Crystal & Symmetry & Functional & Remark & Photon energy at which absorption reaches 1 per μm [eV] \\
\hline
MoTeSe & P-3m1 & r2SCAN with independent particles and HSE06's gap, where absorption reaches 1 per μm & by direct transitions alone, 0.77 eV above the indirect gap & 1.65 \\